Compound & Space group & Method & Energy above the other structure by the RPA [meV per atom] \\
\hline
rhombohedral MgSiN$_{2}$ (magnesium silicon nitride) & R$\bar{3}$m & the RPA on two polymorphs (on PBEsol's orbitals) & 263 \\
AlH3 & Cmcm & the RPA on two polymorphs (on PBE's orbitals) & 9 \\
BeAl2S4 & Fd-3m & the RPA on two polymorphs (on PBEsol's orbitals) & 12 \\